Computed values

1. HF/H3PO4-driven aqueous cleavage of the Si-N bond in the SiO_xN_y model cluster Si(OSiH3)3-NHSiH3, explicit solvation by 3 extra waters, 1 molar etchant in preassociated form, associative channel: ωB97M-V/C-PCM//B3LYP-D4 (remark: this method missed its lab check; the change with temperature is unreliable; ωB97M-V's Si-N barriers are far below those from measured etch rates) log10 of the Eyring rate constant per bond (s⁻¹) at 80 °C and 1 M preassociated etchant 0.5, log10 of the Eyring rate constant per bond (s⁻¹) at 160 °C and 1 M preassociated etchant 0.7
2. aqueous cleavage of the Sn-O bond of Sn(OH)3-OGa(OH)2(H2O) (a cluster model of an oxide of In, Ga, Zn or Sn, such as IGZO or ITO) by HF, 3 additional explicit H₂O, etchant at 1 mol L⁻¹, path starting with binding of the new group at the metal center: ωB97M-V/C-PCM//B3LYP-D4 (remark: this method missed its lab check; the change with temperature is unreliable; the metal has fewer neighbors than in many solids, so may react far more easily than its film; the metal may hold too few waters; ωB97M-V's barriers on metals are below measured ones; forms with a further bridge, which can be much lower, were left out) log10 k (Eyring, per bond, k in s⁻¹, 80 °C, 1 M etchant) 3.9
3. neutral hydrolysis of the Sn–N bond of Sn(OH)3-NHSn(OH)3 (a model cluster for the oxidized tin nitride surface) in water, microsolvated by 3 additional waters, hydrolysis in pure water: ωB97M-V/C-PCM//B3LYP-D4 (remark: this method missed its lab check; the change with temperature is unreliable; the metal has fewer neighbors than in many solids, so may react far more easily than its film; the metal may hold too few waters; ωB97M-V's barriers on metals are below measured ones; forms with a further bridge, which can be much lower, were left out) log10 k (Eyring, per bond, k in s⁻¹, 80 °C, pure water) 2.1, log10 k (Eyring, per bond, k in s⁻¹, 160 °C, pure water) 3.9
4. the aqueous oxidation of the Ga-As bond of Ga(OH)2(H2O)-AsH2 (a cluster model of GaAs) by H2O2 with H3O⁺, 3 further explicit waters, etchant at 1 mol/L, its parts already together, multistep oxidation: LC-ωPBE-D3(BJ)/SMD//B3LYP-D4 (remark: this method missed its lab check; the change with temperature is unreliable; the metal has fewer neighbors than in many solids, so may react far more easily than its film; the metal may hold too few waters; ωB97M-V's barriers on metals are below measured ones) log10 of the Eyring rate constant per bond (s⁻¹) at 80 °C and 1 M preassociated etchant -6.0
5. the aqueous cleavage of the Si-C bond of Si(OH)3-CH3 (a cluster model of a low-k organosilicate) by water, 2 further explicit waters, in pure water, direct path with no adduct: DLPNO-CCSD(T)/CBS//B3LYP-D4 plus ωB97M-V/SMD solvation (remark: this method missed its lab check; the change with temperature is unreliable) log10 k (Eyring, per bond, k in s⁻¹, 80 °C, pure water) -22.7, log10 k (Eyring, per bond, k in s⁻¹, 160 °C, pure water) -18.0
6. wet-etch step in which H3PO4 in water breaks the In-As bond of the InAs cluster model InCl2(H2O)-AsH2, 3 additional explicit H₂O, etchant at 1 mol L⁻¹, path starting with binding of the new group at the metal center: r2SCAN-D4/SMD//B3LYP-D4 (remark: this method missed its lab check; the metal has fewer neighbors than in many solids, so may react far more easily than its film; the metal may hold too few waters; ωB97M-V's barriers on metals are below measured ones) log10 k (Eyring, per bond, k in s⁻¹, 25 °C, 1 M etchant) 2.0
7. the aqueous cleavage of the Ge-Ge bond of GeH(GeH3)(OH)-GeH3 (a cluster model of germanium) by OH⁻ with N(CH3)4⁺, 3 further explicit waters, etchant at 1 mol/L, its parts already together, associative path: LC-ωPBE-D3(BJ)/SMD//B3LYP-D4 (remark: this method missed its lab check; the change with temperature is unreliable; ωB97M-V's barriers for Ge and SiGe are far above those from measured etch rates) log10 of the Eyring rate constant per bond (s⁻¹) at 80 °C and 1 M preassociated etchant 0.3
8. the aqueous cleavage of the B-N bond of B(NH2)2-NHB(NH2)2 (a cluster model of boron nitride) by F⁻, 3 further explicit waters, etchant at 1 mol/L, associative path: ωB97M-V/C-PCM//B3LYP-D4 (remark: this method missed its lab check; the change with temperature is unreliable) log10 k (Eyring, per bond, k in s⁻¹, 80 °C, 1 M etchant) -8.0
9. oxidation of the Si–Ge bond in SiH3-GeH3 (a cluster model of SiGe) by aqueous H2O2 in the presence of F⁻, microsolvated by 3 additional waters, 1 M etchant with its components preassociated, oxidation via a stepwise route: r2SCAN-D4/SMD//B3LYP-D4 (remark: this method missed its lab check; the change with temperature is unreliable; ωB97M-V's barriers for Ge and SiGe are far above those from measured etch rates) log10 of the Eyring rate constant per bond (s⁻¹) at 80 °C and 1 M preassociated etchant 1.9
10. aqueous cleavage of the Si-O bond of Si(OH)3-OC2H5 (a cluster model of deposited SiO2) by water (helped by H3PO4), associative attack at 1 molar etchant, with 3 more water molecules included explicitly: LC-ωPBE-D3(BJ)/SMD//B3LYP-D4 (remark: this method missed its lab check; the change with temperature is unreliable) log10 k (Eyring, per bond, k in s⁻¹, 80 °C, 1 M etchant) 0.9, log10 k (Eyring, per bond, k in s⁻¹, 160 °C, 1 M etchant) 1.0
11. the aqueous cleavage of the Hf-O bond of Hf(OH)3-OHf(OH)3 (a cluster model of HfO2) by water, 6 further explicit waters, in pure water, hydrolysis: ωB97M-V/C-PCM//B3LYP-D4 (remark: this method missed its lab check; the change with temperature is unreliable; the metal has fewer neighbors than in many solids, so may react far more easily than its film; the metal may hold too few waters; ωB97M-V's barriers on metals are below measured ones; forms with a further bridge, which can be much lower, were left out) log10 k (Eyring, per bond, k in s⁻¹, 80 °C, pure water) 6.6, log10 k (Eyring, per bond, k in s⁻¹, 160 °C, pure water) 7.8
12. aqueous cleavage of the Si-O bond of Si(OH)2-O in the ring Si(OH)2O(SiH2O)4 (a cluster model of SiO2) by two HF, explicit solvation by 3 extra waters, 1 molar etchant in preassociated form, associative channel: PBE0-D3(BJ)/SMD//B3LYP-D4 (remark: this method missed its lab check; the change with temperature is unreliable) log10 of the Eyring rate constant per bond (s⁻¹) at 80 °C and 1 M preassociated etchant 3.2
13. F⁻-induced In–N bond scission in the InN model cluster InCl2(H2O)-NHIn(OH)2(H2O) in water, 3 additional explicit H₂O, etchant at 1 mol L⁻¹, path starting with binding of the new group at the metal center: LC-ωPBE-D3(BJ)/SMD//B3LYP-D4 (remark: this method missed its lab check; the change with temperature is unreliable; the metal has fewer neighbors than in many solids, so may react far more easily than its film; the metal may hold too few waters; ωB97M-V's barriers on metals are below measured ones; forms with a further bridge, which can be much lower, were left out) log10 k (Eyring, per bond, k in s⁻¹, 80 °C, 1 M etchant) 1.9
14. aqueous cleavage of the Si-O bond of Si(OSiH3)2(O⁻)-OSiH3 (a cluster model of SiO2 in an alkali) by HF with H3O⁺, explicit solvation by 3 extra waters, 1 molar etchant in preassociated form, associative channel: ωB97M-V/C-PCM//B3LYP-D4 (remark: this method missed its lab check; the change with temperature is unreliable) log10 of the Eyring rate constant per bond (s⁻¹) at 80 °C and 1 M preassociated etchant 6.0
15. the aqueous cleavage of the Ti-O bond of TiF3-OSi(OH)3 (a cluster model of a silicate of Ti) by water, 3 further explicit waters, in pure water, hydrolysis: ωB97M-V/C-PCM//B3LYP-D4 (remark: this method missed its lab check; the change with temperature is unreliable; rough, as its top isn't a saddle; the metal has fewer neighbors than in many solids, so may react far more easily than its film; the metal may hold too few waters; ωB97M-V's barriers on metals are below measured ones; forms with a further bridge, which can be much lower, were left out) log10 k (Eyring, per bond, k in s⁻¹, 80 °C, pure water) 5.0, log10 k (Eyring, per bond, k in s⁻¹, 160 °C, pure water) 6.6
16. aqueous oxidation of the Ge-Ge bond of GeH3-GeH3 (a cluster model of germanium) by H2SO5, 1 mol dm⁻³ preassociated etchant, 3 further water molecules treated explicitly, oxidation in one elementary step: LC-ωPBE-D3(BJ)/SMD//B3LYP-D4 (remark: this method missed its lab check; the change with temperature is unreliable; B3LYP-D4 and ωB97M-V disagree, so the saddle may be misplaced; ωB97M-V's barriers for Ge and SiGe are far above those from measured etch rates) log10 of the Eyring rate constant per bond (s⁻¹) at 80 °C and 1 M preassociated etchant -14.2, log10 of the Eyring rate constant per bond (s⁻¹) at 130 °C and 1 M preassociated etchant -11.8
17. the aqueous cleavage of the Si-Si bond of Si(SiH3)(SnH3)(OH)-SiH3 (a cluster model of SiGeSn) by HF2⁻, 3 further explicit waters, etchant at 1 mol/L, associative path: LC-ωPBE-D3(BJ)/SMD//B3LYP-D4 (remark: this method missed its lab check; the change with temperature is unreliable) log10 k (Eyring, per bond, k in s⁻¹, 80 °C, 1 M etchant) -2.3
18. Si–H oxidation in Si(SiH3)3–H (Si cluster model) by HOCl(aq), oxidation in a single elementary step, 1 molar etchant, 3 more waters included explicitly: ωB97M-V/SMD//B3LYP-D4 (remark: this method missed its lab check; only the oxidant's O transfer was searched, and its Cl transfer may be much faster) log10 k (Eyring, per bond, k in s⁻¹, 25 °C, 1 M etchant) -12.1, log_10 of the second-order transition-state theory rate constant per bond in M⁻¹ s⁻¹ (25 °C, dilute limit) -12.1
19. the aqueous cleavage of the Zr-O bond of Zr(OH)3-OZr(OH)3 (a cluster model of ZrO2) by OH⁻, 6 further explicit waters, etchant at 1 mol/L, hydrolysis: ωB97M-V/C-PCM//B3LYP-D4 (remark: this method missed its lab check; the change with temperature is unreliable; the metal has fewer neighbors than in many solids, so may react far more easily than its film; the metal may hold too few waters; ωB97M-V's barriers on metals are below measured ones; forms with a further bridge, which can be much lower, were left out) log10 k (Eyring, per bond, k in s⁻¹, 80 °C, 1 M etchant) 5.1
20. aqueous cleavage of the Si-H bond of Si(OSiH3)2(SiH3)-H (a cluster model of silicon's native oxide) by acid hydrolysis with H3O⁺, microsolvated by 3 additional H2O, c(etchant) = 1 mol/L, direct path without an adduct: PBE0-D3(BJ)/SMD//B3LYP-D4 (remark: this method missed its lab check; the change with temperature is unreliable; probably too high, as the hydronium must stay beside the bond) log10 k (Eyring, per bond, k in s⁻¹, 80 °C, 1 M etchant) -5.8, log10 k (Eyring, per bond, k in s⁻¹, 160 °C, 1 M etchant) -4.1
21. silicon–oxygen bond rupture by F⁻ in water for the SiF3–OGa(OH)2(H2O) cluster representing gallium silicate, associative attack at 1 molar etchant, with 3 more water molecules included explicitly: PBE0-D3(BJ)/SMD//B3LYP-D4 (remark: this method missed its lab check; the change with temperature is unreliable; the metal has fewer neighbors than in many solids, so may react far more easily than its film; the metal may hold too few waters; forms with a further bridge, which can be much lower, were left out) log10 k (Eyring, per bond, k in s⁻¹, 80 °C, 1 M etchant) 8.5
22. aqueous-phase OH⁻ attack cleaving the B–O linkage of a B(OH)2-OSi(OH)3 cluster representing borosilicate glass, no further explicit waters, etchant at 1 mol/L, associative path: ωB97M-V/C-PCM//B3LYP-D4 (remark: this method missed its lab check; the change with temperature is unreliable; with so few waters the barrier may be far off) log10 k (Eyring, per bond, k in s⁻¹, 80 °C, 1 M etchant) 3.8
23. Al–O bond-breaking step in the wet etching of Al2O3 (modeled by the Al(OH)2(H2O)-OAl(OH)2(H2O) cluster) by CH3COOH(aq), 3 additional explicit H₂O, etchant at 1 mol L⁻¹, path starting with binding of the new group at the metal center: PBE0-D3(BJ)/SMD//B3LYP-D4 (remark: this method missed its lab check; the change with temperature is unreliable; the metal has fewer neighbors than in many solids, so may react far more easily than its film; the metal may hold too few waters; ωB97M-V's barriers on metals are below measured ones; forms with a further bridge, which can be much lower, were left out) log10 k (Eyring, per bond, k in s⁻¹, 80 °C, 1 M etchant) 5.0
24. the aqueous cleavage of the Si-O bond of SiF3-OHf(OH)3 (a cluster model of a silicate of Hf) by HF2⁻, 3 further explicit waters, etchant at 1 mol/L, associative path: PBE0-D3(BJ)/SMD//B3LYP-D4 (remark: this method missed its lab check; the change with temperature is unreliable; the metal has fewer neighbors than in many solids, so may react far more easily than its film; the metal may hold too few waters; forms with a further bridge, which can be much lower, were left out) log10 k (Eyring, per bond, k in s⁻¹, 80 °C, 1 M etchant) 5.4
25. Si–O bond cleavage in Si(OH)2F-OSiH3 (a cluster model of SiO2) by HF2⁻ in aqueous solution, associative attack at 1 molar etchant, with 2 more water molecules included explicitly: PBE0-D3(BJ)/SMD//B3LYP-D4 (remark: this method missed its lab check; the change with temperature is unreliable; rough, as its top isn't a saddle) log10 k (Eyring, per bond, k in s⁻¹, 80 °C, 1 M etchant) 6.3
26. Ge–O bond cleavage in GeF3-OSiH3 (a cluster model of SiGe oxide) by HF and H3O⁺ in aqueous solution, explicit solvation by 3 extra waters, 1 molar etchant in preassociated form, associative channel: r2SCAN-D4/SMD//B3LYP-D4 (remark: this method missed its lab check; the change with temperature is unreliable; the vibrations don't confirm a saddle) log10 of the Eyring rate constant per bond (s⁻¹) at 80 °C and 1 M preassociated etchant 6.9
27. the aqueous cleavage of the Si-Si bond of Si(SiH3)3-SiH3 (a cluster model of silicon) by water (helped by H3PO4), 3 further explicit waters, etchant at 1 mol/L, associative path: LC-ωPBE-D3(BJ)/SMD//B3LYP-D4 (remark: this method missed its lab check; the change with temperature is unreliable) log10 k (Eyring, per bond, k in s⁻¹, 80 °C, 1 M etchant) -15.6, log10 k (Eyring, per bond, k in s⁻¹, 160 °C, 1 M etchant) -12.1
28. Si–As bond breaking in the As-doped Si model cluster SiF3–AsH2 by HF2⁻ in water, associative attack at 1 molar etchant, with 3 more water molecules included explicitly: r2SCAN-D4/SMD//B3LYP-D4 (remark: this method missed its lab check; the change with temperature is unreliable; rough, as its top isn't a saddle) log10 k (Eyring, per bond, k in s⁻¹, 80 °C, 1 M etchant) 7.1
29. the aqueous cleavage of the Si-N bond of SiF3-NHSi(CH3)3 (a cluster model of SiCN) by water, 3 further explicit waters, in pure water, associative path: ωB97M-V/C-PCM//B3LYP-D4 (remark: this method missed its lab check; the change with temperature is unreliable; rough, as its top isn't a saddle; ωB97M-V's Si-N barriers are far below those from measured etch rates) log10 k (Eyring, per bond, k in s⁻¹, 80 °C, pure water) 5.8, log10 k (Eyring, per bond, k in s⁻¹, 160 °C, pure water) 5.4
30. Zn–O scission by HF2⁻(aq) in a cluster model of In, Ga, Zn or Sn oxide such as IGZO or ITO (Zn(OH)(H2O)2–OZn(OH)(H2O)2), 3 additional explicit H₂O, etchant at 1 mol L⁻¹, path starting with binding of the new group at the metal center: PBE0-D3(BJ)/SMD//B3LYP-D4 (remark: this method missed its lab check; the change with temperature is unreliable; the metal has fewer neighbors than in many solids, so may react far more easily than its film; the metal may hold too few waters; ωB97M-V's barriers on metals are below measured ones; forms with a further bridge, which can be much lower, were left out) log10 k (Eyring, per bond, k in s⁻¹, 80 °C, 1 M etchant) 5.1
31. reaction in which aqueous H2O2 oxidizes the germanium–germanium bond of the GeH(GeH3)(SiH3)-GeH3 cluster model for SiGe, oxidation in a single elementary step, 1 molar etchant, 3 more waters included explicitly: ωB97M-V/C-PCM//B3LYP-D4 (remark: this method missed its lab check; ωB97M-V's barriers for Ge and SiGe are far above those from measured etch rates) log10 k (Eyring, per bond, k in s⁻¹, 25 °C, 1 M etchant) -18.0
32. Si–Si bond of the Si cluster SiF3–SiH3 oxidized by aqueous H2O2 in the presence of F⁻, microsolvated by 3 additional waters, 1 M etchant with its components preassociated, oxidation via a stepwise route: LC-ωPBE-D3(BJ)/SMD//B3LYP-D4 (remark: this method missed its lab check; the change with temperature is unreliable) log10 of the Eyring rate constant per bond (s⁻¹) at 80 °C and 1 M preassociated etchant 0.6